MoO3, 2D form, -0.5% uniaxial strain in its plane, at right angles to a shortest lattice vector
functional: HSE03
IP: 9.38 eV